DFT results

Task: estimate the DFT-r2SCAN result for CaBe2Ge2-type Ir2NdSi2.
Answer: average volume per atom 17.2 A^3/atom

Q: What does DFT-r2SCAN give for scandium gallium antimonide (Sc10Ga3Sb3) [P-62m]?
A: The average volume per atom is 21.9 A^3/atom.

Q: What does r2SCAN+rVV10 give for lithium zirconium telluride (LiZr5Te10) [P-1]?
A: The average volume per atom is 29.6 A^3/atom.

Q: What does DFT-r2SCAN give for Zr3Ga [I-4] (no spin)?
A: The average volume per atom is 21.4 A^3/atom.

Q: What does DFT-PBEsol give for Y2SeS [R3m]?
A: The average volume per atom is 21.9 A^3/atom.

Task: estimate the r2SCAN+rVV10 result for Ti2Ga2Al [P4/m].
Answer: average volume per atom 15.4 A^3/atom

Q: What does r2SCANh give for magnesium indium telluride (Mg2In2Te5) [P-3m1]?
A: The average volume per atom is 33.1 A^3/atom.

Q: What does DFT-r2SCAN give for lithium titanium niobium oxide (Li24TiNb7O32) [Cm]?
A: The average volume per atom is 9.2 A^3/atom.